non-crystalline In-Zn oxide of metal composition In:Zn = 1:2, Zn atom (bonded to 5 O; 3.60 Å from the defect) at interstitial H (charge -1; as H on metal; nearest metals Zn at 1.6 Å, In at 2.2 Å, Zn at 2.4 Å, Zn at 3.1 Å and In at 3.3 Å); r²SCAN (remark: not checked against measurements; a learned potential made the glass; usually not the lowest form at this charge; without the cell's charged background, about 0.2 eV higher per unit of positive charge; with the core hole its sign may differ); Zn 1s BE shift (initial state only) vs. mean Zn BE of the defect-free film -0.16 eV; ΔEB(Zn 1s, initial state) with respect to the same site in the defect-free cell -0.09 eV